Simulation summary

Crystal & Space group & Method & Result \\
\hline
Sr$_3$PdAu$_2$ & Cmmm, orthorhombic & DFT (r2SCAN) & computed band gap with spin-orbit coupling 0.00 eV \\
K$_6$H$_2$ClF$_3$ & C2/m, monoclinic & DFT (r2SCAN) & volume 22.1 Å³ per atom \\